DFT results

BaNi₃ in #166, uniaxially strained by -2% along [0001]; r2SCAN+rVV10; DOS within ~0.2 eV of E_F 0.781 states/eV per atom; avg. Fermi velocity v_F 3.211 10⁵ m/s; energy relative to the unstrained structure 3.034 meV/atom; σ (uniaxial, tension positive) -2.627 GPa
cadmoselite (CdSe), uniaxially strained by -0.75% along [11-20]; SOGGA; energy relative to the unstrained structure 0.248 meV/atom; σ (uniaxial, tension positive) -0.310 GPa
Al4PAs2Sb in P-42m; DFT (PBEsol); volume 23.8 Å^3/atom
BeScAlSe4 in I-4, on the lattice of BeGaAlSe4; DFT (PBEsol); min. optical phonon freq. at Γ (imag. as negative) 65.53 1/cm; average electronic part of the relative permittivity 7.018; n_∞ (orientational average) 2.649; birefringence (n_e − n_o) 0.033
CdPbBi2 in I-42d; MS-B86bl; volume 40.0 Å^3/atom
cubic BaZrO3 in Pm-3m; DFT (r2SCAN); unit-cell parameter a 4.205 Å; crystal density 6.176 g/cm³; mean NN distance 2.277 Å; average distance from Zr to its 6 nearest neighbors 2.103 Å; vs observed: a = 4.191 Å (cubic perovskite, 298 K, X-ray diffraction), density = 6.23 g/cm³ (cubic perovskite, theoretical density)
HgZn3S3Se in R3m; DFT (PBEsol) (remark: doubtful); ε(0) 11.8
RbC in #71; RPA@r2SCAN; ΔH_f 0.10 eV atom⁻¹
Sr₂PdAl in #160; vdW-DF2; ΔH_f -0.59 eV atom⁻¹
CdBeSe₂ in #122; PET-OMAD-S (machine-learned potential); G_Hill 28.01 GPa; Hill-averaged Young's modulus 73.05 GPa; elastic constant C11 92.55 GPa; elastic constant C12 51.29 GPa; elastic constant C13 49.70 GPa; elastic constant C33 75.90 GPa
AgCuAl2O4 in P-6m2, +1% biaxial strain in the (0001) plane; hybrid DFT (HSE06); calculated lowest direct band-gap energy E_dir 3.599 eV
Ba₂SiF₈ in #12; hybrid DFT (HSE06) (remark: doubtful); hole conductivity effective mass (directional harmonic mean) 2.580 mₑ
Fe₆SnSi in #123; DFT (PBEsol); net magnetization 1.38 μB per atom
WRu3 in Pm-3m; PBEsol+DMFT; largest paramagnetic-state d-shell local moment at long times 0.115 μB; largest unscreened (instantaneous) d-shell local moment 1.556 μB; m*/m_band 1.178
W3VN4 in P3m1; PBEsol+DMFT; largest paramagnetic-state d-shell local moment at long times 0.396 μB; largest unscreened (instantaneous) d-shell local moment 1.741 μB; m*/m_band 1.193
Co4As2P2SeS3 in P1; DFT (PBEsol); G_Hill 124.1 GPa; Hill-averaged Young's modulus 297.2 GPa; highest phonon frequency at q = 0 for the cell used in the calculation 423.8 1/cm; ΔE_mix vs. R3 Co₄P₄SeS₃ and R3 Co₄As₄SeS₃ 2.993 meV/atom; Poisson's ratio (Hill) 0.197; longitudinal sound velocity v_l (polycrystalline) 7.212 km s⁻¹
LaMn₂Ge₂N in #65; hybrid DFT (HSE06); net magnetization 0.00 μB per atom
MgY2SnO6 in R-3; SevenNet-0 (machine-learned potential); elastic constant C44 53.46 GPa; Poisson's ratio (Hill) 0.260; longitudinal sound velocity v_l (polycrystalline) 5.747 km s⁻¹; aggregate shear-wave velocity V_S 3.273 km s⁻¹; Debye temperature from elastic constants 461.8 K
CsPbI₃ in #167; hybrid DFT (HSE06); calculated lowest direct band-gap energy E_dir 2.256 eV
AgSc4Zr in P4/mmm, on the lattice of MgSc4Zr; DFT (r2SCAN); DOS within ~0.2 eV of E_F 1.461 states/eV per atom; Drude ħω_p (rms average over x, y and z) 2.948 eV; intraband plasma energy for polarisation parallel to the basal plane 3.255 eV; bare c-axis plasma frequency ω_p,c 2.211 eV; direction-averaged ρλ 15.11 10⁻¹⁶ Ω m²; ab-plane ρ × λ 13.01 10⁻¹⁶ Ω m²
orthorhombic NiGe, +2% strain along [001], no Poisson relaxation; DFT (r2SCAN); DOS within ~0.2 eV of E_F 0.330 states/eV per atom; energy relative to the unstrained structure 2.994 meV/atom; σ (uniaxial, tension positive) 3.451 GPa
SnSi₂Ge₃ in #156; MS-B86bl; calculated band gap 0.00 eV
SrSc2O4 in P21/m; DFT (PBEsol) (remark: doubtful); average electron effective mass 1.41 mₑ
AgZnSbO₄ in #82, fixed AgZnPO₄ cell; hybrid DFT (HSE06); calculated lowest direct band-gap energy E_dir 2.239 eV
MgHfIrIn in #216; DFT (r2SCAN); calculated band gap 0.93 eV
CsTl₂TaO₄ in #8; hybrid DFT (HSE06); calculated band gap 4.24 eV
BaSr₃Mg₂P₄ in #8; DFT (PBEsol); volume 27.0 Å^3/atom
YPdAs in #187; DFT (PBEsol); direction-averaged ρλ 18.91 10⁻¹⁶ Ω m²; ab-plane ρ × λ 24.41 10⁻¹⁶ Ω m²; product of resistivity and electron mean free path along the c direction 13.03 10⁻¹⁶ Ω m²; Poisson's ratio (Hill) 0.321; longitudinal sound velocity v_l (polycrystalline) 4.755 km s⁻¹; aggregate shear-wave velocity V_S 2.441 km s⁻¹
Zn₈SSe₇ in #156; DFT (r2SCAN); min. optical phonon freq. at Γ (imag. as negative) 26.37 1/cm; orientation-averaged phonon thermal conductivity at 300 K 13.51 W/m-K; lattice thermal conductivity perpendicular to the c axis at 300 K 14.21 W/m-K; κ_L,c(300 K) 12.12 W/m-K; mean κ_lat of the monoisotopic crystal at T = 300 K 14.13 W/m-K
Ga3AsN2 in I-4m2; hybrid DFT (HSE06); DOS within ~0.2 eV of E_F 0.051 states/eV per atom
Hf₃PtSe₈ in #164; r2SCAN+D3(BJ); unit-cell parameter a 3.737 Å; c-axis length 24.11 Å; crystal density 7.756 g/cm³; mean NN distance 2.627 Å
SnSi3 in Imm2, -0.8% uniaxial strain along [001]; r2SCAN+rVV10; energy relative to the unstrained structure 0.636 meV/atom; σ (uniaxial, tension positive) -1.097 GPa